1. Zr2TiN (Immm), (100) surface, 4.9 Å film: MACE-MPA-0 (machine-learned potential) surface energy σ 1.92 J/m²